Simulation summary

CoNiSi4 (I41/amd), uniaxial strain ε = +0.8% along [110]
functional: rSCAN
N(E) within ~0.4 eV of EF: 0.182 states/eV per atom

InLiO (P4/mmm)
functional: PBE
remark: doubtful
N(E) within ~0.4 eV of EF: 0.180 states/eV per atom

Sn2Ge3Si3 (Cm), +2.4% uniaxial strain along [100]
functional: LDA
N(E) within ~0.4 eV of EF: 0.065 states/eV per atom

Nb2WMoS8 (P-6m2), uniaxial strain ε = -0.5% along [11-20]
functional: r2SCAN+rVV10
remark: doubtful
N(E) within ~0.4 eV of EF: 0.344 states/eV per atom